DFT results

With r2SCAN meta-GGA, we obtain for an In atom (bonded to 5 O; to 6 O without the defect; 2.49 Å from the defect) at an O vacancy (charge 0; the missing O was bonded to 3 In and 1 Zn; nearest metals In at 1.7 Å, Zn at 2.0 Å, In at 2.5 Å, In at 2.9 Å and In at 2.9 Å) in low-density amorphous InGaZnO4 (5.53 g/cm³) (remark: such values missed their lab check, which had only other elements; a learned potential made the glass) a quadrupole coupling C_Q of ¹¹⁵In of 220 MHz and a field-gradient asymmetry η of 0.68.